1. GaMe3 adsorbed on α-quartz SiO2(0001) with 9.7 F per nm², non-dissociative adsorption, θ = 0.70 nm⁻²: r²SCAN+rVV10 smallest interatomic distance between non-bonded adsorbate Ga and surface F atoms 2.53 angstrom